Simulation summary

1. a Si vacancy with 3 N in place of 3 C beside it near the interface of SiO2 on the polar faces of 4H-SiC, 3.2 Å into the 4H-SiC from interface 1, the Si face, (0001), of 4H-SiC against SiO2: HISS (remark: one site in one model; the defect moves or rebonds away from this site; not checked against measurements) passivation reaction energy (negative if exothermic) exchanging atoms with N2 molecules and graphite (Fermi level at mid-gap of 4H-SiC) -9.58 eV